DFT results

| Crystal | Symmetry | Case | Method | Remark | Formation energy E<sub>f</sub> [eV] |
|---|---|---|---|---|---|
| monoclinic Ag<sub>4</sub>YMg<sub>8</sub> | C2/m, No. 12 | neutral missing Mg atom (14-fold site), 26-atom cell, from the pure elements | PBEsol | - | 1.3 |
| Zr2NbCN2 | I4/mmm | neutral Nb vacancy, 30-atom cell, from the pure elements | MACE-MPA-0 (machine-learned potential) | - | 3.7 |
| tetragonal ZnPd<sub>2</sub>V | P4/mmm, No. 123 | neutral missing vanadium atom, 32-atom cell, from the pure elements | PBEsol | - | 2.3 |
| trigonal Pb<sub>2</sub>Ag<sub>5</sub>O<sub>6</sub> | P-31m, No. 162 | neutral missing Ag atom (3-fold site), 26-atom cell, from the pure elements | TPSS | doubtful: it includes the strain energy of another functional's geometry | 0.4 |
| Mg2YPd4Zn | R-3m | neutral Zn vacancy, 32-atom cell, from the pure elements | MACE-MPA-0 (machine-learned potential) | - | 1.7 |
| hexagonal Hf<sub>4</sub>SiN<sub>3</sub> | P6<sub>3</sub>/mmc, No. 194 | neutral C at an interstitial site, 48-atom cell, from the pure elements | r2SCAN+SOC | - | 0.0 |
| trigonal Al<sub>2</sub>LaC<sub>2</sub> | P-3m1, No. 164 | neutral C interstitial, 30-atom cell, from the pure elements | r²SCAN | - | 2.2 |
| Ag9In2Bi | P4/mmm | neutral In vacancy, 24-atom cell, from the pure elements | r²SCAN | - | 1.0 |